Computed values

compound & space group & case & functional & remark & result & experiment \\
\hline
TiMoRe$_{2}$ & Fm$\bar{3}$m & - & PET-OMat-S (machine-learned potential) & - & lowest optical phonon frequency at Γ (imaginary shown as negative) 170.0 cm-1 & - \\
LaH$_{2}$F & P6/mmm & -3% uniaxial strain along [11-20] & r²SCAN & - & lowest optical phonon frequency at Γ (imaginary shown as negative) 53.68 cm-1; ε$_{∞}$ (isotropic average) 3.579 & - \\
CaPbTi$_{2}$O$_{6}$ & Pmm2 & - & SevenNet-0 (machine-learned potential) & doubtful: it relaxed to a cell whose proportions differ from the given one's by over 8% & lowest optical phonon frequency at Γ (imaginary shown as negative) 76.32 cm-1 & - \\
Ti$_{2}$Ni$_{2}$InP & R3m & - & PET-OMat-S+D3(BJ) (machine-learned potential) & - & lowest optical phonon frequency at Γ (imaginary shown as negative) 125.6 cm-1 & - \\
Pt$_{2}$Si$_{3}$ & P6$_{3}$/mmc & +1.6% biaxial strain in the (0001) plane & PBE & - & lowest optical phonon frequency at Γ (imaginary shown as negative) -32.52 cm-1 & - \\
CaAl$_{2}$ZrO$_{6}$ & R32 & - & MACE-MPA-0+D3(BJ) (machine-learned potential) & - & lowest optical phonon frequency at Γ (imaginary shown as negative) -208.9 cm-1 & - \\
Ru$_{2}$Co$_{3}$Ag$_{5}$ & P$\bar{6}$m2 & - & SevenNet-0 (machine-learned potential) & - & lowest optical phonon frequency at Γ (imaginary shown as negative) 17.71 cm-1 & - \\
ordered Ta$_{0.5}$Nb$_{0.5}$W & F$\bar{4}$3m & at 6 GPa & PET-OMAD-S (machine-learned potential) & - & lowest optical phonon frequency at Γ (imaginary shown as negative) 153.3 cm-1 & - \\
zinc germanium nitride & R3m & - & PET-OMAD-S+D3(BJ) (machine-learned potential) & - & lowest optical phonon frequency at Γ (imaginary shown as negative) 117.7 cm-1 & - \\
MnFeB$_{8}$ & C2/m & - & PET-OMat-S (machine-learned potential) & - & lowest optical phonon frequency at Γ (imaginary shown as negative) 224.0 cm-1 & - \\
osmium & P6$_{3}$/mmc & +1% biaxial strain in the (11-20) plane & PBEsol & - & lowest optical phonon frequency at Γ (imaginary shown as negative) 158.3 cm-1 & - \\
BaSnZrNbO6 & P4mm & - & SevenNet-0 (machine-learned potential) & - & lowest optical phonon frequency at Γ (imaginary shown as negative) -128.5 cm-1 & - \\
WMoS2Se2 & P3m1 & +2% biaxial strain in the (0001) plane, other dimensions held & PET-OMat-S+D3(BJ) (machine-learned potential) & - & lowest optical phonon frequency at Γ (imaginary shown as negative) 14.47 cm-1 & - \\
Ga$_{4}$P$_{2}$AsSb & I$\bar{4}$ & - & GFN1-xTB (tight binding) & - & lowest optical phonon frequency at Γ (imaginary shown as negative) 60.15 cm-1 & - \\
Ag$_{2}$CuSn & P$\bar{6}$m2 & - & PET-MAD-S 1.6 (machine-learned potential) & - & lowest optical phonon frequency at Γ (imaginary shown as negative) 26.16 cm-1 & - \\
GaBNP & P3m1 & - & MACE-MPA-0 (machine-learned potential) & - & lowest optical phonon frequency at Γ (imaginary shown as negative) 124.4 cm-1 & - \\
magnesium germanium nitride & R3m & +1.5% biaxial strain in the (0001) plane & PBE & - & lowest optical phonon frequency at Γ (imaginary shown as negative) 149.8 cm-1 & - \\
Si$_{5}$C$_{3}$ & P$\bar{4}$3m & +3% biaxial strain in the (001) plane, other dimensions held & PBE & - & lowest optical phonon frequency at Γ (imaginary shown as negative) 245.9 cm-1 & - \\
cubic perovskite AgMgF$_{3}$ & - & - & PBE & - & lowest optical phonon frequency at Γ (imaginary shown as negative) 53.83 cm-1; ε$_{∞}$ (isotropic average) 2.752; mean long-wavelength refractive index 1.659; birefringence (n$_{e}$ − n$_{o}$) 0.000 & - \\
Zn5Sn & R32 & - & LDA & - & lowest optical phonon frequency at Γ (imaginary shown as negative) 25.52 cm-1 & - \\
CuAu-I ordered In$_{0.5}$Ga$_{0.5}$As & P$\bar{4}$m2 & - & LDA & - & lowest optical phonon frequency at Γ (imaginary shown as negative) 55.88 cm-1 & - \\
InAlPAs & Pmm2 & - & PET-OMAD-S (machine-learned potential) & - & lowest optical phonon frequency at Γ (imaginary shown as negative) 73.61 cm-1 & - \\
CdHg2Zn2S5 & Imm2 & - & PBE & - & lowest optical phonon frequency at Γ (imaginary shown as negative) 24.45 cm-1 & - \\
hafnium silicate & F$\bar{4}$3m & -1.2% uniaxial strain along [111] & PBEsol & - & lowest optical phonon frequency at Γ (imaginary shown as negative) 36.48 cm-1; ε$_{∞}$ (isotropic average) 2.243 & unstrained HfSiO4 (phase not stated): electronic permittivity = 3.8 \\